DFT results

Crystal  Space group  Case  Method  Remark  Result
AlAs  F4̄3m, #216  stretched along [111] with all other stress components relaxed to a constant 2 GPa hydrostatic tension, stress and strain in excess of their hydrostatic values  RPBE  -  tensile Cauchy stress σ at a strain of 1% 1.10 GPa; tensile Cauchy stress σ at a strain of 2.5% 2.70 GPa; tensile Cauchy stress σ at a strain of 5% 5.12 GPa; tensile Cauchy stress σ at a strain of 7.5% 7.15 GPa; tensile Cauchy stress σ at a strain of 10% 8.68 GPa; tensile Cauchy stress σ at a strain of 12.5% 9.62 GPa
clean anatase TiO₂(101)  -  C atom (in C3H9Si; bonded to 3 H and Si; one of 3 alike) of the adsorbed product of the step SiMe3(NMe2) → SiMe3* + NMe2*, adsorbate coverage of 0.86 per nm²  PBEsol ΔSCF on r2SCAN+rVV10 geometries  not checked against measurements; the product may have lower forms  ΔBE(C 1s) vs. C bonded to 3 H and 1 Si in Me3SiNMe2(g) -0.19 eV
wurtzite ZnO with B replacing Zn at the 180° domain wall on (213̄0)  -  array of kinks spaced 2.5 cells apart on an IDB*, wall moves as the kinks move, defect of charge +1, wall area 89 Å²/defect  LDA on r2SCAN+rVV10 geometries  not checked against measurements  ΔE‡ for motion of the undefected domain wall, same area of wall 0.524 eV
amorphous In-Ga oxide (In:Ga = 1:2)  -  Ga atom (bonded to 4 O; 2.40 Å from the defect) at interstitial H (charge +1; as a hydroxyl; nearest metals Ga at 2.2 Å, Ga at 2.4 Å, Ga at 2.5 Å, In at 2.9 Å and Ga at 3.3 Å)  r²SCAN  such values missed their lab check; a learned potential made the glass  ⁷¹Ga NMR quadrupolar coupling parameter C_Q 26.9 MHz; EFG asymmetry parameter η 0.70
(111)-oriented silicon with hydrogen surface termination outside the reaction site  -  band of the rock of SiH3 bonded to Si (mixed with the motion of the slab's own bonds; 4 modes per cell) at the reacting site after the step Si2H6(g) → SiH3* + SiH3* (at two neighbouring top atoms (bare Si and bare Si)), A_cell = 1.2 nm²  GGA-PBEsol  not checked against measurements; the product may have lower forms  integrated IR absorption intensity per cell, polarised along the surface normal 0.0 km/mol
ZrO₂(s)  P21/c  etch reaction ZrO2(s) + 4 CH3OH(g) → Zr(OCH3)4(g) + 2 H2O(g)  RPBE//r2SCAN+rVV10  only r2SCAN+rVV10 has a lab check's verdict  energy of the overall reaction per atom removed 0.57 eV
monoclinic HfO2  P21/c  F on O's site next to Si on Hf's site, charge 0, spin 1/2, on the O site with 3 Hf at a mean 2.08 Å, about C1 symmetry, nucleus: O with 3 Hf at 2.08 to 2.18 Å, 2.44 Å from the atom with the most spin  r2SCAN on HSE06 geometries  in a test radical the isotropic part was over 25% off the all-electron value  isotropic ¹⁷O HFCC -67.4 MHz; uniaxial hyperfine constant b of the oxygen-17 nucleus (A∥ = a + 2b) -6.64 MHz
one Br atom on free-standing pristine graphene  -  -  rev-vdW-DF2 on r2SCAN+rVV10 geometries  r2SCAN+rVV10 missed the one such barrier measured; bonds of the sheet break open; the atom probably desorbs more easily than it passes; partly strain, at r2SCAN+rVV10's lattice constant  barrier to cross the sheet from the site where it first adsorbs 14.06 eV
hydroxylated α-Al₂O₃(0001) surface bearing 5.1 terminal OH and 5.1 bridging OH per nm²  -  reaction O-H* + ZrCl4 → O-ZrCl3* + HCl (first ligand exchange), lateral cell size 1.37 nm²  r2SCAN+rVV10  -  calculated thin-slab band gap including surface states before the reaction 5.72 eV; calculated thin-slab band gap including surface states after the reaction and removal of any gaseous product 4.05 eV
reaction PH* → H* + P* on Al/Cu-terminated η2-CuAl(001) (axes b < c < a)  -  -  rev-vdW-DF2  -  phosphorus-hydrogen distance in the activated complex (bond being broken) 1.82 Å; absolute value of the transition-state imaginary frequency, frozen slab 384 1/cm; net adsorbate charge at the transition state from Bader analysis -1.51 e; E_ZPE(TS) − E_ZPE(IS) -0.08 eV
SnO₂  P4₂/mnm, #136  rutile structure, uniaxial tensile stress along [110]  GGA-PBEsol  -  tensile Cauchy stress σ at a strain of 1% 3.17 GPa; tensile Cauchy stress σ at a strain of 2.5% 7.57 GPa; tensile Cauchy stress σ at a strain of 5% 13.9 GPa; tensile Cauchy stress σ at a strain of 7.5% 18.6 GPa
ZnO  -  Ir(Zn) defect, charge +2, spin 1/2, about Cs symmetry, nucleus: O with 4 Zn at 1.94 to 1.98 Å, 5.05 Å from the atom with the most spin, mean of 2 alike  PBEsol on HSE06 geometries  sensitive to the k-mesh  ¹⁷O quadrupolar coupling constant CQ -0.49 MHz; spin-up minus spin-down electron count in the atom's Voronoi cell 0.009 electrons